Calculated properties

Crystal; Functional; Calculated direct band gap [eV]; experiment
chalcopyrite LiInTe2; MS2; 1.78; band gap 1.46 eV (chalcopyrite)